r2SCAN predicts that cubic SnAl12Sr8O24 in Pm-3m, cubic has a ΔH_f of -3.16 eV/atom.